Computed values

rev-vdW-DF2 gives AlH2(Me-amd)/Co(0001) (Me-amd: N,N'-dimethylacetamidinate) a d_max(Al-H) within the adsorbate of 1.88 Å.